First-principles data

We ran DFT-r2SCAN on the (010) surface of ScAlN2 (Cm) (10.1 Å film) and found that its surface energy is 1.8 J/m2.